DFT results

Ti4CN3(11-20) surface (space group R-3m), 4.5 Å slab by DFT (PBE) -> E_surf 3.04 J/m²
Ge2BiGaTe5 (space group P3m1), Br_Te (site 4 of 5), 20% Br doping by DFT (r2SCAN) -> electronic density of states near the Fermi level (within about 0.4 eV) 0.269 states/eV per atom
Ti2GaAl (space group Pmmm) by MACE-MPA-0 (machine-learned potential) -> Hill shear modulus 70.32 GPa, E_VRH 176.8 GPa
Tl4In3GaSe8 (space group P-42m) by PET-OMAD-S (machine-learned potential) -> aggregate shear-wave velocity VS 1.354 km s⁻¹, θD^el 150.5 K
NaCdGa2 (space group Fm-3m) by DFT (PBE) -> volume per atom 21.3 Å³ per atom
Pd4SiGe3 (space group Pm) by MACE-MPA-0 (machine-learned potential) -> B0 116 GPa
GaAlN2(11-20) surface (space group P3m1), 4.7 Å slab by DFT (PBEsol) -> IP 5.52 eV
FeVO3 (space group R3c) by DFT (r2SCAN) -> crystallographic density Dx 5.143 g/cm^3, cell length a 5.049 angstrom, average distance from Fe to its 6 nearest neighbors 2.073 angstrom